Calculated properties

DFT (r2SCAN) run on MgRuSn (Pmmm), same cell size and shape as MgRuGa finished: calculated energy gap = 0.00 eV
PET-MAD-S 1.6 (machine-learned potential) run on WVN2 (P-6) finished: ΔHf = -0.86 eV/atom
hybrid DFT (HSE06) run on CaMgAgEu (F-43m) (remark: not the ground state) finished: K0 = 24 GPa
r²SCAN+D3(BJ)-ATM+SOC run on AgAuCl4 (C2/c), -2% biaxial strain in the (001) plane finished: strain energy = 1.106 meV atom⁻¹, ⟨σ∥⟩ (tension positive) = -0.385 GPa
DFT (PBEsol) run on Mn6Zn2CN (Fm-3m) finished: longitudinal sound velocity vl (polycrystalline) = 7.027 km/s, speed of sound (shear waves, polycrystal) = 3.948 km/s, elastic Debye temperature θD = 596.6 K
DFT (r2SCAN) run on CaTlSbBr3Cl3 (P1) finished: density = 3.779 g/cc, average nearest-neighbour interatomic distance = 2.786 Å, lattice parameter along the a axis = 6.959 Å, unit cell dimension b = 7.179 Å, lattice parameter c = 7.198 Å, average bond length from Cl to its 2 closest atoms = 2.704 Å
DFT (PBEsol) run on Zn4VPN6 (Cm) finished: speed of sound (shear waves, polycrystal) = 3.789 km/s, elastic Debye temperature θD = 569.7 K
DFT (r2SCAN) run on GaAl4N5 (Imm2) (remark: doubtful) finished: hole effective mass (harmonic mean over directions) = 0.894 m₀